Calculated properties

LDA (VWN) gives W4Mo3 (No. 139) (remark: doubtful) a density of states within about 0.2 eV of the Fermi level of 0.504 states/eV per atom.
PBEsol+DMFT gives CuFePb (No. 129) (on the lattice of CuFeSb) a computed band gap of 0.0 eV.
PBEsol predicts that Hf2ZrGe2 (No. 127) has a density of states within about 0.2 eV of the Fermi level of 0.718 states/eV per atom, a shear modulus (Hill average) of 90.65 GPa, a Young's modulus (Hill average) of 223.5 GPa, an elastic constant C11 of 278.1 GPa, an elastic constant C12 of 67.33 GPa and an elastic constant C13 of 90.49 GPa.
rMS-RPBEl predicts that BaInAlF6 (No. 149) (remark: doubtful: it relaxed to a cell whose proportions differ from the given one's by over 8%) has a hole mass (harmonic mean over directions) of 1.593 m_e.
r2SCAN gives HfZrTi2Ni4Si4 (No. 8) a lattice constant a of 7.050 Å, a lattice constant b of 7.242 Å, a lattice constant c of 7.070 Å, a density of 6.771 g/cm³, a mean distance to the nearest neighbour of 2.482 Å and a β of the conventional cell of 104.5 °.
MACE-MPA-0 (machine-learned potential) gives InAlTe2 (No. 8) a volume of 34 Å³ per atom.
In experiments on unstrained PuRu (CsCl type, Pm-3m), the density is 14.87 g/cm³ (from X-ray cell). PBEsol gives PuRu (No. 221) (+1.6% uniaxial strain along [110]) (remark: doubtful) a density of 15.63 g/cm³, a mean distance to the nearest neighbour of 2.869 Å, a shortest distance from Pu to its first shell of neighbours of 2.869 Å, a longest distance from Pu to its first shell of neighbours of 2.886 Å and a mean transverse strain of -0.784 %.
PET-OMat-S (machine-learned potential) gives YFeNi4 (No. 216) (remark: without LO-TO splitting) a highest zone-center phonon of 336 cm⁻¹.
PBEsol predicts that Ta2PtSi2 (No. 71) (on the lattice of Zr2PtSi2) has a mean distance to the nearest neighbour of 2.528 Å and a mean distance from the Ta site to its 15 nearest neighbours of 3.075 Å.
PBEsol gives TiV2Ta3Ge3 (No. 38) a lattice constant a of 3.457 Å, a lattice constant b of 11.70 Å, a lattice constant c of 6.825 Å, a density of 10.95 g/cm³, a mean distance to the nearest neighbour of 2.549 Å and a shortest distance from Ti to its first shell of neighbours of 2.483 Å.
r2SCAN predicts that PtAg3 (No. 221) has a volume of 17 Å³ per atom.
r2SCAN predicts that HfAuGa (No. 189) (on the lattice of HfRhGa) has a mean distance to the nearest neighbour of 2.662 Å and a mean distance from the Au site to its 9 nearest neighbours of 2.716 Å.
MACE-MPA-0 (machine-learned potential) predicts that FeCo3Pd3 (No. 44) has a formation energy of 0.0 eV per atom.
PBEsol predicts that YFeCd5 (No. 123) (-1.6% biaxial strain in the (110) plane) (remark: not the ground state) has a magnetic moment of 0.0 μB per atom.
PBEsol gives TiCrIrZn (No. 216) (-3% uniaxial strain along [001]) a volume of 14 Å³ per atom.
SevenNet-l3i5 (machine-learned potential) gives SrPd2GaP (No. 107) a lowest optical phonon at the zone centre (negative if imaginary) of 70.30 cm⁻¹.